First-principles data

Ge3 Pt1 V12 in Pmmm by r²SCAN -> ΔEf -0.41 eV per atom
CuMnO2 in C2/m by r2SCANh -> ΔEf -1.54 eV per atom
Ge1 In2 Na2 Se6 in Cc by r²SCAN -> ΔEf -0.85 eV per atom
zinc-blende BePo in F-43m by r2SCAN+rVV10 -> ΔEf -0.12 eV per atom
Fe3 Ge1 Te2 in P6₃/mmc by r²SCAN -> ΔEf -0.07 eV per atom
Ca3Al3SbSi2O14 in P321 by r²SCAN -> ΔEf -3.09 eV per atom
La1 O9 Sb3 in Cmcm by r2SCAN+rVV10 -> ΔEf -2.07 eV per atom
WNi6Zn in P4/mmm by r²SCAN -> ΔEf -0.13 eV per atom
Ca1 Cu1 Sn3 in Cmmm by r2SCAN+rVV10 -> ΔEf -0.33 eV per atom
Co1 Cr8 F48 Mg3 in P-1 by r2SCAN+U+rVV10 -> ΔEf -2.53 eV per atom
Zr3Ga2 in P4/mbm by r²SCAN -> ΔEf -0.62 eV per atom
ordered Ge₀.₇₅Si₀.₂₅Te in Pmn2₁ by r2SCAN+rVV10 -> ΔEf 0.04 eV per atom
K1 Na1 O7 S2 in P-1 by r²SCAN -> ΔEf -1.78 eV per atom
calcite-type VBO₃ by HSE06 -> ΔEf -2.68 eV per atom
Ge2 Ir1 Mg2 in C2/m by r²SCAN -> ΔEf -0.40 eV per atom
NaGdCoWO6 in P21 by r²SCAN -> ΔEf -2.50 eV per atom